Formula	Symmetry	Theory	Single-crystal elastic constant C33 [GPa]	Single-crystal elastic constant C44 [GPa]	Polycrystalline Poisson's ratio ν (Hill average)
HfPd5Al	P4/mmm, no. 123	HSE	237.5	77.51	0.314